Calculated properties

Calculations on a gallium–indium defect pair (Ga_Ge–In_Ge) in diamond-cubic germanium in Fd-3m (net spin 0 μB at charge 0 and 1 μB at charge -1) with DD-r2SCAN (remark: the pair isn't bound at some charges; from an extrapolated curve; such barriers missed their lab check, and real ones can be far lower) yield a classical electron-capture energy barrier from the crossing of the configuration-coordinate curves, initial charge 0 of 0.37 eV, a Marcus electron-capture barrier, q = 0 of 0.81 eV, a classical barrier for hole capture at charge state -1 (configuration-coordinate diagram) of 0.00 eV and a Marcus barrier for hole capture in charge state -1 of 0.00 eV.

With rev-vdW-DF2, we obtain for the band of the torsion of OH bonded to Si (2 modes per cell) at the reacting site before the step O-H* + SiMe3(NMe2) → O-SiMe3* + HNMe2 on OH-modified Si(111) with one Si–OH bond at every surface Si atom (1.2 nm² cell) (remark: an idealized termination; less sure, as it couples to atoms that were held) an intensity-weighted average harmonic wavenumber of 331 cm^-1.

With r2SCAN+rVV10, we obtain for the band of the symmetric N-H stretch of hydrogen-bonded NH2 bonded to Ru and Si (one mode per cell) at the reacting site after the step Ru(dmbd)(CO)3 → Ru(dmbd)(CO)2* + CO (dmbd = 2,3-dimethylbutadiene) on (0001) surface of β-Si3N4 bearing 6.0 NH2 and 6.0 NH per square nanometer (1.5 nm² cell) (remark: the product may have lower forms) a mean bond distance of the stretching bonds of 1.023 Å, a Cartesian spring constant between the bonded atoms along the internuclear axis of 37.6 eV/Å² and a H···N hydrogen bond distance of 2.16 Å.

Calculations on an O atom (bonded to 1 In, 2 Ga and 1 Zn; 3.22 Å from the defect) at interstitial H (charge +1; as a hydroxyl; nearest metals Ga at 2.4 Å, In at 2.7 Å, Ga at 3.0 Å, Zn at 3.1 Å and Ga at 3.4 Å) in a-In–Ga–Zn–O with cation ratio In:Ga:Zn = 1:4:1 with DFT-r2SCAN (remark: not checked against measurements; a learned potential made the glass; without the cell's charged background, about 0.2 eV higher per unit of positive charge; with the core hole its sign may differ) yield a ΔEB(O 1s, initial state) with respect to the pristine-film O average of 0.25 eV and an initial-state O 1s core-level shift (CLS) from the same atom's binding energy in the pristine structure of 0.15 eV.

Calculations on potassium diffusion via vacancies in Ni3Si (trinickel silicide) in Pm-3m (on Ni's site, paired with a vacancy of Ni) with optB86b-vdW on r2SCAN geometries (remark: not checked against measurements; the host rearranges differently round the pair and the lone vacancy; in the lowest pair an atom of Si has filled the Ni vacancy and left its own site empty) yield a vacancy–solute binding energy, positive for attraction of 1.64 eV.

With r2SCAN+rVV10//rev-vdW-DF2, we obtain for bond cleavage in NH3* to yield NH2* and H* on Mo(110) with an acetylacetonate adlayer of 2.3 ligands nm⁻² (1.75 nm² cell, acac: acetylacetonate) (remark: the same calculation in rev-vdW-DF2 missed its lab check on clean surfaces' barriers; the layer has a lower arrangement that the search missed; the clean surface's cell may differ in width) a transition-state destabilisation relative to the clean surface, both energies referenced to the gas (positive = less stable) of -0.01 eV.

With DFT-r2SCAN, we obtain for a beryllium–chlorine defect pair (Be_Si–Cl_C) in 4H-silicon carbide (on the hexagonal site of C and the quasi-cubic site of Si, net spin 0 μB at charge +1 and 1 μB at charge 0, in a metastable form at charge +1) (remark: depends on the cell's size; such values missed their lab check) a spectral width of the emission at T = 0 K (h⁺ capture, initial q = 0) of 0.47 eV.

Calculations on SiH3SiHSiH3 on CO-covered, Si-terminated CoSi2(111) (CO coverage 3.6 nm⁻²) (1.12 nm² cell) with rev-vdW-DF2 (remark: an adsorbed state may be short-lived) yield a shortest Si-Co distance (adsorbate Si, surface Co) of 2.37 Å, a minimum Si(ads)-Si(surf) bond distance of 2.64 Å, a length of the longest Si-H bond within the adsorbed species of 1.51 Å and a largest Si-Si bond length inside the adsorbate of 2.41 Å.

With DFT-HSE06, we obtain for a regular Hf-O bond near the interface of amorphous-Al2O3-supported orthorhombic Hf0.5Zr0.5O2(100) (0.0 Å into the amorphous Al2O3 from interface 1, total charge 0, reaction: among the atoms of Hf-O + H2O, a step that breaks Al-O, Al-O, Al-O and O-H and forms Zr-O, Hf-O, Al-O, Al-O, Al-O and O-H) (remark: one path at one site in one model; not checked against measurements) an energy change from the isolated neutral site and gaseous H2O to the initial state of 0.03 eV and an energy of the reaction-path end point relative to the neutral site and H2O at infinite separation of 0.06 eV.

With a mean-field microkinetic model on rev-vdW-DF2 (worse than guessing on published processes), we obtain for thermal ALD of Cu on Cu(111) from Cu(acac)2, then chd (doses: 10 Pa for 2 s then 100 Pa for 10 s, with 5 s purges, acac: acetylacetonate, chd: 1,3-cyclohexadiene) (remark: this model missed its lab check; the precursor already loosens a ligand as it lands; the model has no sink for the precursor's carbon, so any that stays limits growth; the precursor may go on decomposing, so the real window may end far lower; the window has gaps) a lower bound of the atomic layer deposition temperature window, scanned over 50–400 °C of 50 °C.

Calculations on the aqueous cleavage of the Si-O bond of SiF-O at a corner of the prism Si6O9, on the edge between its two triangles, whose other corners bear H (a cluster model of SiO2) by HF2⁻ (3 further explicit waters, etchant at 1 mol/L, associative path) with PBE0-D3(BJ)/SMD//B3LYP-D4 (remark: this method missed its lab check) yield a Gibbs free energy of the fourth transition state (Si-O bond cleavage) relative to the separated reactants at 25 °C of 14.3 kJ/mol and a relative Gibbs energy of the post-reaction complex (25 °C, separated reactants as zero) of -9.3 kJ/mol.

With DFT-HSE06, we obtain for Bi on Si's site in HfSiO4 in I41/amd (remark: this method missed its lab check on levels) a zero-phonon energy for electron capture at a centre of charge 0 of 4.17 eV, a lattice relaxation energy for electron capture by the 0 charge state of 1.12 eV, a mean energy of the phonons coupled to electron capture by a center of charge 0 of 78 meV, a lower limit on the Huang–Rhys factor for electron capture by a center of charge 0 of 14.4, a classical energy barrier to non-radiative electron capture by the defect in charge state 0 of 2.09 eV and a photoluminescence peak energy for radiative recombination of a conduction-band electron with the defect in charge state 0 of 3.06 eV.

Calculations on a surface Hf atom (bonded to 6 O, and to F of the adsorbate; 1.1 Å below the adsorbate-free surface's top heavy atom; Hf-O 1.92 to 2.62 Å, Hf-adsorbate F 2.31 Å) beside reacted hexafluorobutadiene (split into C4F4 (on Hf and O) and 2 × F (on Hf)) on bare, unpassivated (001) surface of the monoclinic polymorph of HfO2 (coverage 0.95 per nm²) with r2SCAN on r2SCAN+rVV10 geometries (remark: the surface is metastable, as it has a lower form; other products may be lower) yield an atoms-in-molecules (AIM) charge on Hf in the ground state of 2.60 e and a q_Bader(Hf) with the core hole (hole charge included) of 2.75 e.

With r2SCAN+rVV10, we obtain for rock salt AlN with P on 8.33% of the anion sites (stress-free, Al48P4N44 cell) a mean Bader charge on Al atoms of 2.52 e, a mean Bader charge on N atoms of -2.53 e and a mean Bader charge on P atoms of -2.44 e.

Calculations on a Ga atom (bonded to 4 O; 2.51 Å from the defect) at interstitial H (charge -1; as a hydroxyl; nearest metals Ga at 2.3 Å, Ga at 2.5 Å, Ga at 2.5 Å, Zn at 3.0 Å and Zn at 3.5 Å) in a-GaZnO (Ga:Zn = 1:2) with HSE06 on r2SCAN geometries (remark: such values missed their lab check; a learned potential made the glass; metals trap two of the electrons, and in HSE06 such forms are almost never as stable as charge +1) yield a NQCC C_Q for Ga-71 of 11.7 MHz.

With DFT-HSE06, we obtain for a regular Si-Si bond with added OH near the interface of nitrided SiO2 on Si(001) (1.2 Å into the Si from interface 1) (remark: one site in one model; a metastable level; a lower structure may be missing; its rebonding leaves an atom further out short of a bond; the defect moves or rebonds away from this site; this method missed its lab check) a Fermi energy relative to the Si VBM at which charge states 0 and -1 are equally stable of 0.87 eV.